Computed values

Sc6GeTe3Se2 (C2/m) | GGA-PBEsol | density of states N(E) averaged over approximately EF ± 0.4 eV 0.505 states/eV per atom | G_VRH 45.69 GPa | E_Hill 114.4 GPa | Poisson's ratio (Hill) 0.252 | isotropic aggregate VP 4.996 km s⁻¹ | shear sound speed (polycrystalline) 2.876 km s⁻¹
MnCr₂GeS₆ (R3), R3-ordered, unlike-pair fraction 38% | GGA-PBEsol | density of states N(E) averaged over approximately EF ± 0.4 eV 0.454 states/eV per atom | electron spin polarization in an energy window around EF -51.86 % | highest spin magnetic moment among all atomic sites 2.630 μ_B | E_rel (reference: R3 ordering, 100% unlike pairs) -5.563 meV atom⁻¹